Simulation summary

crystal, symmetry, method, bulk elastic modulus [GPa]
C6Si3Ta2Ti, "P3m1, No. 156", DFT-PBEsol, 205
TlGeI3, R-3, DFT-PBEsol, 17
KNa2PO3S, Cm, MACE-MPA-0 (machine-learned potential), 37
Sc2TaZn6, "P6/mmm, No. 191", MACE-MPA-0 (machine-learned potential), 92
Ge2Si4WZr2, "C222, No. 21", PET-MAD-S 1.6 (machine-learned potential), 136
AsBe3H3Sb2Sr3, "R3, No. 146", HISS+SOC, 56
Ta2TiW3, "P4/mmm, No. 123", EAM (force field), 227
C2NbTi3, "Pm, No. 6", PET-OMat-S (machine-learned potential), 154